First-principles data

[HISS] O vacancy near the interface of HfO2/SiO2 on the (001) surface of Si, 0.3 Å into the Si from interface 1, the upper (001) face of Si against SiO2, total charge 0, reaction: Si-Si + H2O → Si-OH + H-Si (remark: one path at one site in one model; not checked against measurements): energy of the initial state relative to the neutral site alone and H2O in the gas = -1.57 eV, energy of the transition state relative to the neutral site alone and H2O in the gas = 1.97 eV, energy of the final state relative to the neutral site alone and H2O in the gas = 0.12 eV
[CCSD(T)//ωB97X-D3(BJ)] ligand redistribution SiCl(CH3)3(g) + SiH2Cl2(g) → SiCl2(CH3)2(g) + SiH2ClCH3(g) (remark: not checked against measurements): reaction enthalpy at 298 K = -11.3 kJ/mol
[r²SCAN ΔSCF] Ga2O3 in the amorphous state, Ga atom (neighbours O at 1.83, 1.84 and 1.85 Å; H at 1.61 Å; nearest metal Ga at 2.91 Å; 1.61 Å from the defect) at an O vacancy holding one H (charge +1; as H on metal; the missing O was bonded to 3 Ga; nearest metals Ga at 1.7 Å, Ga at 1.9 Å, Ga at 2.1 Å, Ga at 3.3 Å and Ga at 3.4 Å) (remark: not checked against measurements; a learned potential made the glass; without the cell's charged background, about 0.2 eV higher per unit of positive charge): core-level Ga 2p binding-energy shift (relative to its element's mean in the defect-free film) = 0.11 eV
[binary-encounter-Bethe (BEB) theory on Hartree-Fock orbitals with an ωB97M-V threshold] gaseous Rh(iPr-amd)(CO)2, name: dicarbonyl(N,N'-diisopropylacetamidinato)rhodium (remark: not checked against measurements; Hartree-Fock's electronic state may differ from DFT's): total electron-impact ionization cross section at 8 eV = 0.118 Å², total electron-impact ionization cross section at 10 eV = 0.561 Å², total electron-impact ionization cross section at 12 eV = 1.36 Å², total electron-impact ionization cross section at 15 eV = 3.80 Å², total electron-impact ionization cross section at 20 eV = 10.3 Å², total electron-impact ionization cross section at 30 eV = 21.1 Å²
[HSE06] α-Al2O3 (R-3c), Si on Al's site next to a vacancy of Al, charge +1, spin 3/2, about C3 symmetry, nucleus: Al with 6 O at 1.84 to 1.99 Å, 1.87 Å from the atom with the most spin, mean of 3 alike (remark: the ground state is unsure; the isotropic part lacks core polarization): isotropic ²⁷Al hyperfine coupling a = -6.52 MHz, axial ²⁷Al hyperfine coupling b (A∥ = a + 2b) = 0.42 MHz
[r²SCAN+rVV10] bare Ru(0001), inhibitor layer of hexanethiol (bound by HexSH → C6H13S* + ½ H2), 1.57 nm² cell, 0.6 molecules per nm²: fraction of the surface covered by the molecules' van der Waals spheres = 0.27, diameter of the widest opening = 8.3 Å, mean height of the molecules' top atoms above the surface = 4.8 Å
[rev-vdW-DF2//r²SCAN+rVV10] amorphous TiO2 with 4.1 OH per nm², reaction O-H* + TiCl4 → O-TiCl3* + HCl at a full inhibitor layer of butanethiol (bound by BuSH + OH* → C4H9S* + H2O; 2.7 per nm²), 1.46 nm² cell (remark: not checked against measurements; one patch of a glass that a learned potential made): reaction energy (from the separated reactants to the adsorbed products) = -0.56 eV
[B2GP-PLYP-D3(BJ)//ωB97X-D3(BJ)] the gas-phase ion-pair formation e⁻ + GaMe3(OH2) → GaMe2(OH2)⁺ + CH3⁻ + e⁻ (remark: not checked against measurements): thermochemical threshold energy at 0 K = 8.32 eV
[a mean-field microkinetic model on optB88-vdW//rev-vdW-DF2 (worse than guessing on published processes)] thermal ALD of Rh on Rh(111) from Rh(Me-amd)(CO)2, then O2, then H2, doses: 10 Pa for 2 s then 100 Pa for 10 s then 100 Pa for 10 s, with 5 s purges, Me-amd: N,N'-dimethylacetamidinate (remark: this model missed its lab check; depends on steps whose barriers are unknown; the model has no sink for the precursor's carbon, so any that stays limits growth; self-limited growth): net Rh growth per cycle (200 °C) = 3.5 atoms/nm²
[r2SCAN] F at the Ir(111)/TiN(111) coincidence interface with Ti-terminated TiN, one solute atom per 1.02 nm², matched at 16:13 surface cells, rotated by 13.9°, TiN strained by 0.8% and 0.8% (remark: not checked against measurements; an idealized interface, with no sites tried inside the TiN; the conductor would break within itself first): free-surface segregation energy from a substitutional site in bulk Ir (negative if bound) (solute on the TiN fracture surface) = -7.32 eV
[r²SCAN with semicore states] amorphous InGaZnO4 of low density (5.24 g/cm³), 24 Ga atoms, defect-free, quenched sample 7 (remark: such values missed their lab check; a learned potential made the glass): mean size of the quadrupole coupling C_Q of ⁷¹Ga (over all) = 19.1 MHz, mean size of the quadrupole coupling C_Q of ⁷¹Ga (over the 22 bonded to 4 O) = 19.2 MHz
[HSE06 + Boltzmann transport with a constant mean free path] ThCr2Si2-type Co2ScSi2, r2SCAN structure (remark: the same calculation in r2SCAN missed its lab check): apparent carrier density from the size of the mean Hall coefficient at 295 K = 2.65 ×10²² cm⁻³, Hall mobility at 295 K per nm of mean free path = 1.58 cm²/(V s)